Calculated properties

| Formula | Space group | System | Theory | Result | measured |
|---|---|---|---|---|---|
| Mg2Zn3CdSe4Te2 | Cm, no. 8 | - | DFT (LDA) | electron effective mass 0.12 m_e | - |
| Y2Pd6Sb3 | P-62m, no. 189 | - | r2SCAN+SOC | theoretical band gap 0.0 eV | - |
| Mg3BN3 | P4/mmm | - | DFT (r2SCAN) | lattice constant a 3.085 Å; lattice constant c 7.839 Å | - |
| Fe3Pt13 | Amm2, no. 38 | - | DFT (PBEsol) | density of states within about 0.4 eV of the Fermi level 1.075 states/eV per atom; spin polarisation near the Fermi level -14.76 %; largest spin moment on one atom 3.203 μB | - |
| Ga8Te2Se3S3 | P1, no. 1 | - | DFT (LDA) | theoretical widest gap near the Fermi level 0.305 eV; theoretical gap between filled and empty levels 0.305 eV | - |
| BaAg2GaSn | P4/nmm | - | DFT (PBEsol) | volume 24 Å³/atom | - |
| AlB2-type chromium diboride | - | (10-11) facet, slab thickness = 7.7 Å | TM | work function 5.0 eV | CrB2 (P6/mmm): work function 3.2 eV (298 K) |
| La4Co3NiO10 | P-1, no. 2 | - | MACE-MPA-0 (machine-learned potential) | bulk modulus 107 GPa | - |
| Ag3AsO4 | P-1 | S substituting for O (2-fold site), 1 in 16 | DFT (PBEsol) | lattice constant a 5.017 Å; lattice constant b 5.718 Å; lattice constant c 9.717 Å; mean distance from the doped site to its nearest neighbour 2.190 Å; change in volume per atom 3.269 % | - |
| YFBr2 | - | sheet | DFT (PBEsol) | ionization potential 7.4 eV | - |
| Sr2Ag2In | C2/c, no. 15 | (010) facet, slab thickness = 9.1 Å | HSE12s | theoretical band gap 0.0 eV | - |
| Ni2HfGe2 | I4/mmm, no. 139 | - | hybrid DFT (HSE06) | density of states within about 0.2 eV of the Fermi level 0.347 states/eV per atom | - |
| ScBi3Se6 | P21/m, no. 11 | - | DFT (r2SCAN) | lowest optical phonon at the zone centre (negative if imaginary) 13.67 cm⁻¹ | - |
| La2CrO6 | C2/c, no. 15 | (001) facet, slab thickness = 4.0 Å | hybrid DFT (HSE06) | ionization potential 6.3 eV | - |
| tetragonal SrHfO3 | I4/mcm | Na substituting for Sr, 1 in 6 | DFT (r2SCAN) | lattice constant a 5.743 Å; lattice constant c 8.286 Å; change in volume per atom -0.096 % | - |
| Ca2CdAsSb | Cmc21, no. 36 | (100) facet, slab thickness = 8.8 Å | HSEsol | electron affinity 2.9 eV | - |